DFT results

crystal & space group & functional & result \\
\hline
Ca2SeS & R-3m & r2SCAN+rVV10 & atomic volume 24.3 Å³/atom \\
K4ZrS4 & P42/nmc & HSE06 & calculated electronic band gap 4.32 eV \\